Gd,Ti-codoped polar orthorhombic (Pca2_1) HfO2 with Gd on 12.5% and Ti on 6.25% of the cation sites and compensating vacancies on 3.12% of the O sites, stress-free boundary conditions, one quasirandom Hf26Gd4Ti2O62 simulation cell, whole-cell polarization switching that swaps polar and spacer layers by DFT-PBEsol (remark: the same calculation in r2SCAN+rVV10 missed its lab check; the polar phase is strongly distorted; real films switch at far lower fields) => intrinsic coercive field from max. dE/dP along the path, forward switching 16.2 MV/cm, backward-switching intrinsic Ec, from the steepest gradient of the energy–polarization path 2.5 MV/cm
ZrO2:Sc (Pca2₁, 6.25% cation-site substitution, 1.56% of O sites vacant for charge balance), (001) film, -1% biaxial strain, Zr30Sc2O63 SQS cell, homogeneous polarization switching via the tetragonal phase by r2SCAN+rVV10 (remark: this method missed its lab check; real films switch at far lower fields) => intrinsic coercive field from max. dE/dP along the path, forward switching 8.4 MV/cm, backward-switching intrinsic Ec, from the steepest gradient of the energy–polarization path 7.9 MV/cm
HfO2:Ca (Pca2₁, 3.12% cation-site substitution, 1.56% of O sites vacant for charge balance), (001) epitaxial film, biaxial strain of -1%, alloy modelled by one Hf31CaO63 SQS, spatially uniform switching where the spacer layers turn polar and the polar layers turn into spacers by DFT (LDA) (remark: the same calculation in r2SCAN+rVV10 missed its lab check; real films switch at far lower fields) => intrinsic coercive field from max. dE/dP along the path, forward switching 14.1 MV/cm, backward-switching intrinsic Ec, from the steepest gradient of the energy–polarization path 14.0 MV/cm
polar orthorhombic (Pca21) ZrO2 with La on 3.12% of the cation sites and Nb on 3.12% of the cation sites, cell relaxed to zero stress, single Zr30LaNbO64 SQS, all units switched together through Pbcm, oxygen penetrating the cation planes by r2SCAN+rVV10 (remark: this method missed its lab check; real films switch at far lower fields) => intrinsic coercive field from max. dE/dP along the path, forward switching 13.5 MV/cm, backward-switching intrinsic Ec, from the steepest gradient of the energy–polarization path 13.8 MV/cm
La-doped wurtzite AlN with La on 8.33% of cation sites, (0001) epitaxial film, biaxial strain of -2%, alloy modelled by one Al44La4N48 SQS, spatially uniform P reversal passing through hexagonal BN-like layers by r2SCAN+rVV10 (remark: this method missed its lab check; real films switch at far lower fields) => intrinsic coercive field from max. dE/dP along the path, forward switching 51.5 MV/cm, backward-switching intrinsic Ec, from the steepest gradient of the energy–polarization path 49.0 MV/cm
Y,Ti-codoped polar orthorhombic (Pca2_1) HfO2 with Y on 6.25% and Ti on 3.12% of the cation sites and compensating vacancies on 1.56% of the O sites, cell relaxed to zero stress, single Hf29Y2TiO63 SQS, all units switched together through Pbcm, oxygen penetrating the cation planes by DFT-r2SCAN (remark: the same calculation in r2SCAN+rVV10 missed its lab check; real films switch at far lower fields) => intrinsic coercive field from max. dE/dP along the path, forward switching 17.6 MV/cm, backward-switching intrinsic Ec, from the steepest gradient of the energy–polarization path 19.1 MV/cm
polar o-phase (Pca21) HfO2 containing uncompensated O vacancies at a site concentration of 1.56%, (001) film at +2% biaxial strain, Hf32O63 cell, uniform polarization reversal with the polar and spacer layers swapping roles by DFT-PBEsol (remark: the same calculation in r2SCAN+rVV10 missed its lab check; real films switch at far lower fields) => intrinsic coercive field from max. dE/dP along the path, forward switching 37.6 MV/cm, backward-switching intrinsic Ec, from the steepest gradient of the energy–polarization path 30.0 MV/cm
In-doped wurtzite AlN with In on 16.7% of cation sites, (0001) epitaxial film, biaxial strain of -2%, alloy modelled by one Al40In8N48 SQS, spatially uniform P reversal passing through hexagonal BN-like layers by DFT-PBEsol (remark: the same calculation in r2SCAN+rVV10 missed its lab check; real films switch at far lower fields) => intrinsic coercive field from max. dE/dP along the path, forward switching 49.5 MV/cm, backward-switching intrinsic Ec, from the steepest gradient of the energy–polarization path 49.5 MV/cm
wurtzite Al0.75Sc0.25N with La on 16.7% of the cation sites, stress-free, one quasi-random Al28Sc12La8N48 cell, uniform polarization reversal through the layered hexagonal structure by r2SCAN+rVV10 (remark: this method missed its lab check; real films switch at far lower fields) => intrinsic coercive field from max. dE/dP along the path, forward switching 19.3 MV/cm, backward-switching intrinsic Ec, from the steepest gradient of the energy–polarization path 27.6 MV/cm
polar orthorhombic (Pca21) HfO2 with Sr on 3.12% of the cation sites and compensating vacancies on 1.56% of the O sites, (001) film at -2% biaxial strain, one quasi-random Hf31SrO63 cell, uniform polarization reversal with oxygen crossing the cation planes, through Pbcm by DFT-r2SCAN (remark: the same calculation in r2SCAN+rVV10 missed its lab check; real films switch at far lower fields) => intrinsic coercive field from max. dE/dP along the path, forward switching 22.0 MV/cm, backward-switching intrinsic Ec, from the steepest gradient of the energy–polarization path 21.8 MV/cm
Y-doped wurtzite Al0.75Sc0.25N with Y on 16.7% of cation sites, (0001) epitaxial film, biaxial strain of -1%, alloy modelled by one Al28Sc12Y8N48 SQS, spatially uniform P reversal passing through hexagonal BN-like layers by r2SCAN+rVV10 (remark: this method missed its lab check; real films switch at far lower fields) => intrinsic coercive field from max. dE/dP along the path, forward switching 25.0 MV/cm, backward-switching intrinsic Ec, from the steepest gradient of the energy–polarization path 26.2 MV/cm
ZrO2:Ce (Pca2₁, Ce on 6.25% of cation sites), (111) layer under equibiaxial strain of -2%, one Zr30Ce2O64 special quasi-random cell, domain-wall-free switching through Pbcm with oxygen displaced across the cation layers by DFT-r2SCAN (remark: the same calculation in r2SCAN+rVV10 missed its lab check; real films switch at far lower fields) => intrinsic coercive field from max. dE/dP along the path, forward switching 13.7 MV/cm, backward-switching intrinsic Ec, from the steepest gradient of the energy–polarization path 13.1 MV/cm
Zn and V co-doped wurtzite AlN (4.17% and 2.08% of cation sites, respectively), unstressed, one Al45Zn2VN48 SQS, uniform polarity inversion across the flat-layer hexagonal state by DFT-PBEsol (remark: the same calculation in r2SCAN+rVV10 missed its lab check; real films switch at far lower fields) => intrinsic coercive field from max. dE/dP along the path, forward switching 25.5 MV/cm, backward-switching intrinsic Ec, from the steepest gradient of the energy–polarization path 25.5 MV/cm
Hf0.5Zr0.5O2:Ca (Pca2₁, 3.12% cation-site substitution, 1.56% of O sites vacant for charge balance), (111) epitaxial film, biaxial strain of +1%, alloy modelled by one Zr16Hf15CaO63 SQS, spatially uniform switching where the spacer layers turn polar and the polar layers turn into spacers by DFT-PBEsol (remark: the same calculation in r2SCAN+rVV10 missed its lab check; real films switch at far lower fields) => intrinsic coercive field from max. dE/dP along the path, forward switching 9.7 MV/cm, backward-switching intrinsic Ec, from the steepest gradient of the energy–polarization path 9.9 MV/cm
ZrO2:Ca (Pca2₁, 3.12% cation-site substitution, 1.56% of O sites vacant for charge balance), (001) film, -1% biaxial strain, Zr31CaO63 SQS cell, homogeneous polarization switching via the tetragonal phase by r2SCAN+rVV10 (remark: this method missed its lab check; real films switch at far lower fields) => intrinsic coercive field from max. dE/dP along the path, forward switching 8.0 MV/cm, backward-switching intrinsic Ec, from the steepest gradient of the energy–polarization path 5.7 MV/cm
Hf0.5Zr0.5O2:Al (Pca2₁, 6.25% cation-site substitution, 1.56% of O sites vacant for charge balance), (111) film, +1% biaxial strain, Hf15Zr15Al2O63 SQS cell, homogeneous polarization switching via the tetragonal phase by DFT-PBEsol (remark: the same calculation in r2SCAN+rVV10 missed its lab check; the tetragonal structure is distorted; real films switch at far lower fields) => intrinsic coercive field from max. dE/dP along the path, forward switching 9.0 MV/cm, backward-switching intrinsic Ec, from the steepest gradient of the energy–polarization path 5.1 MV/cm